La3FeGe in P4mm; PET-OMat-S (machine-learned potential); formation energy from the elements: -0.23 eV per atom
LaTiPt₂Ge₂ (lanthanum titanium platinum germanide) in P-3m1, No. 164; DFT-PBEsol (remark: doubtful); phonon resistivity ρ_ph perpendicular to c at T = 300 K: 55.86 μΩ cm; phonon contribution to the c-axis resistivity at 300 K: 49.31 μΩ cm; electron-phonon mass enhancement parameter λ: 0.455; electron MFP at 300 K: 4.123 nm
orthorhombic LaTaO₄; MACE-MPA-0+D3(BJ) (machine-learned potential); formation energy from the elements: -3.47 eV per atom
BeZnSe₂ (beryllium zinc selenide) in P-4m2, No. 115; PET-MAD-S 1.6 (machine-learned potential); mean phonon thermal conductivity κ_ph at a temperature of 300 K: 24.88 W/(m·K); lattice thermal conductivity perpendicular to the c axis at 300 K: 27.38 W/(m·K); lattice contribution to the c-axis thermal conductivity at 300 K: 19.88 W/(m·K); isotropic average of the lattice thermal conductivity tensor at 300 K in the absence of isotopic disorder: 27.77 W/(m·K)
Ga7P6As in R3m; DFT-PBEsol; K_0: 82 GPa
Cd₃Pb₂STe₄ in R3m, No. 160, on the lattice of Cd3Hg2STe4; DFT-PBEsol; theoretical lowest direct bandgap: 0.781 eV
KZnHgGaSe4 in I-4; evGW0@PBEsol; theoretical bandgap: 1.12 eV
NaCdPSe₄ in I-4, No. 82; DFT (LDA); formation energy from the elements: -0.38 eV per atom
IrRhHgGa intermetallic in F-43m, No. 216; DFT-r2SCAN; DOS within ~0.2 eV of E_F: 0.336 states/eV per atom; Fermi velocity averaged over the Fermi surface: 6.594 10⁵ m/s
BiSbSeTe₂ in P2/m, No. 10, -0.75% uniaxial strain along [010]; rVV10; lowest ω_opt(Γ) (< 0 if imaginary): 39.21 cm-1
MgPb₂Se₃ (magnesium lead selenide) in P-3m1, No. 164, +2.4% biaxial strain in the (0001) plane; B3LYP; theoretical bandgap: 1.44 eV
Sr₂CaSnTe₄ (strontium calcium tin telluride) in P2/m, No. 10; WC; theoretical bandgap: 1.58 eV
Pt₂AgB (platinum silver boride) in R3m, No. 160; DFT-r2SCAN; DOS within ~0.2 eV of E_F: 0.222 states/eV per atom; Fermi velocity averaged over the Fermi surface: 7.381 10⁵ m/s; orientationally averaged unscreened plasma frequency: 5.203 eV; Drude ħω_p (ab-plane component): 5.075 eV; ħω_p,c: 5.449 eV; direction-averaged ρλ: 16.54 10⁻¹⁶ Ω m²
W₂Se₃Te in Cm, No. 8; SevenNet-0+D3(BJ) (machine-learned potential); frequency of the highest optical mode at Γ in the computed cell: 273.9 cm-1
Mn₂CoAl intermetallic in F-43m, No. 216, +3% biaxial strain in the (110) plane; N12 (remark: doubtful; without LO-TO splitting); highest Γ-point phonon frequency: 426 cm-1
BeZn2Se2Te in P3m1; LC-ωPBE; theoretical bandgap: 7.01 eV
Rh2O3(II)-type In₂O₃, +3% biaxial strain in the (010) plane, other dimensions held; DFT-HSE06; lowest ω_opt(Γ) (< 0 if imaginary): 93.66 cm-1
CuGeTe in Pmn21; DFT-PBEsol (remark: without LO-TO splitting); highest Γ-point phonon frequency: 200 cm-1
InGaAl₂N₄ (indium gallium aluminum nitride) in I-4, No. 82, +3% biaxial strain in the (001) plane, other dimensions held; DFT-r2SCAN; average nearest-neighbor distance: 1.970 angstrom; smallest first-neighbour distance of nitrogen: 1.923 angstrom; first-shell N bond distance (max.): 2.178 angstrom
ZrTe₂S₆ in C2/m, No. 12; rVV10; volume per atom: 25.0 Å³ per atom
InGa₄As₂P₃ in R3m, No. 160; MACE-MPA-0 (machine-learned potential); K_0: 70 GPa
Ge3S3Se2Te in P3m1; rVV10; crystal density: 4.807 g/cm^3; average nearest-neighbor distance: 2.601 angstrom; length of lattice vector a: 3.574 angstrom; c-axis length: 18.72 angstrom; Ge-site bond distance averaged over the first neighbor shell: 2.527 angstrom
SrAg₂Y intermetallic in Fm-3m, No. 225; DFT-HSE06; volume per atom: 26.9 Å³ per atom
YWN₃ (yttrium tungsten nitride) in R3c, No. 161, at 5 GPa; DFT (LDA); theoretical bandgap: 1.54 eV